Simulation summary

Task: estimate the r2SCAN result for orthorhombic Li₄CrN₃ (Cmce, No. 64).
Answer: formation energy -0.78 eV/atom

Q: What does r2SCAN give for orthorhombic MoNi₆Zn (Pmm2, No. 25)?
A: The density is 9.46 g/cm³, the energy above competing phases is 55 meV/atom, the cohesive energy is 4.43 eV/atom and the states at Fermi level is 0.74 per eV per atom.

Q: What does r2SCAN give for cubic lead manganite (PbMnO₃) (Pm3̄m, No. 221)?
A: The largest atomic moment is 2.38 μB, the magnetisation is 0.00 T and the lead of parallel spins over the best other order is -47 meV per magnetic atom.

Q: What does r2SCAN give for TaReTe (F-43m)?
A: The shear modulus is 70 GPa and the Young's modulus is 187 GPa.

Task: estimate the PBE result for rhombohedral Mn₃TiO₆ (R3, No. 146).
Answer: formation energy -2.00 eV/atom

Q: What does r2SCAN give for α-Al₄SiC₄?
A: The density is 3.03 g/cm³, the energy above competing phases is 149 meV/atom and the cohesive energy is 5.59 eV/atom.
Experimentally, it has a density of 3.03 g/cm³ (hexagonal).

Q: What does HSE06 give for orthorhombic IrSBr (Pmmn, No. 59)?
A: The calculated least direct gap is 1.12 eV.

Task: estimate the r2SCAN result for rhombohedral MnVSe₂ (R3m, No. 160).
Answer: largest atomic moment 4.09 μB, magnetisation 0.00 T and lead of parallel spins over the best other order -169 meV per magnetic atom